Formula & Symmetry & Case & Functional & Atomic volume [Å³ per atom] \\
\hline
Al$_2$C$_3$Ta & P-3m1, No. 164 & under biaxial strain of -2% in the (10-10) plane & DFT-PBEsol & 10 \\
La$_4$Na$_2$OS$_{11}$Ta$_2$ & P1, No. 1 & under 6 GPa & DFT-PBEsol & 20 \\
Ag$_5$Sn & R32, No. 155 & - & DFT (r2SCAN) & 18 \\
MgS$_5$Zn$_4$ & I-4m2, No. 119 & - & PET-MAD-S 1.6 (machine-learned potential) & 20 \\
Al$_2$MgNi & Cmcm, No. 63 & - & DFT (r2SCAN) & 15 \\
Hf3Si2 & P4/mbm & +0.5% biaxial strain in the (001) plane & DFT-PBEsol & 18 \\
ZnPSeS2 & C2/m & - & optB88-vdW & 21 \\
cadmium diarsenide & I4$_1$22, No. 98 & -0.75% uniaxial deformation along [110] & DFT (r2SCAN) & 25 \\